Simulation summary

Within HSE06 hybrid DFT, SrV<sub>4</sub>O<sub>10</sub> (space group P-1) is found to have a sizes of the largest moments within atomic spheres (V) of 0.69 μB.